Calculated properties

compound & symmetry & case & functional & remark & result \\
\hline
zircon-type ZrSiO$_{4}$ & - & Y atom occupying a Zr lattice site paired with an Y atom occupying a Zr lattice site, charge -1, spin 1/2, about Cs symmetry, nucleus: O with 1 Si at 1.61 Å, 1 Y at 2.23 Å and 1 Zr at 2.23 Å, 2.97 Å from the atom with the most spin, mean of 2 alike & DD-PBE0 on HSE06 geometries & the sign means little, as η is near 1 & ¹⁷O quadrupolar coupling constant C$_{Q}$ -2.49 MHz \\
o-hafnia & Pca2$_{1}$ & Zr atom occupying a Hf lattice site paired with an O-site vacancy, charge +1, spin 1/2, on the O site with 3 Hf at a mean 2.10 Å, about C1 symmetry, nucleus: O with 3 Hf at 2.05 to 2.14 Å, 3.2 Å from the atom with the most spin & r2SCAN on HSE06 geometries & the electron may be partly the host's own & ¹⁷O quadrupolar coupling constant C$_{Q}$ 1.22 MHz; local spin population from Voronoi analysis 0.047 electrons \\